Simulation summary

SiCl on Rh(111), supercell area of 1.01 nm² by r²SCAN+rVV10//rev-vdW-DF2 (remark: the slab's lower magnetic state isn't used) → average formation energy per adsorbate at a coverage of 7.9 nm⁻², relative to gas-phase SiH₄, HCl and H₂ -3.08 eV, average formation energy per adsorbate at a coverage of 8.9 nm⁻², relative to gas-phase SiH₄, HCl and H₂ -2.92 eV, average formation energy per adsorbate at a coverage of 9.9 nm⁻², relative to gas-phase SiH₄, HCl and H₂ -2.66 eV
β-Si3N4(0001) with 6.0 Si-H and 6.0 NH per nm², band of the Si-H stretch of SiH bonded to three N (9 modes per cell), 1.5 nm² surface cell by PBEsol → mean internuclear distance r of the bonds taking part in the stretch 1.495 Å
a-InGaO (In:Ga = 3:1), O atom (of a hydroxyl; neighbours Ga at 1.91 Å (which has 4 O), In at 2.22 Å (6 O), In at 2.27 Å (6 O); H at 0.994 Å; 0.99 Å from the defect) at interstitial H (charge +1; as a hydroxyl; nearest metals Ga at 2.3 Å, In at 2.6 Å, In at 2.8 Å, In at 3.0 Å and In at 3.0 Å) by r²SCAN ΔSCF (remark: a learned potential made the glass; without the cell's charged background, about 0.2 eV higher per unit of positive charge) → ΔE_B(O 1s) with respect to the pristine-film O average 1.39 eV
FSG (SiOF) with 7 at.% F (modeled as Si₃₆F₈O₆₈), one HF molecule, min.-energy site, 1 cell, d(center–nearest atom) = 2.76 Å in pristine glass, min. contact d(H···O) = 1.72 Å by rev-vdW-DF2 on r²SCAN+rVV10 geometries (remark: not checked against measurements; the glass is a bond-switching model) → incorporation energy E_inc (free-gas reference, negative means bound) -0.44 eV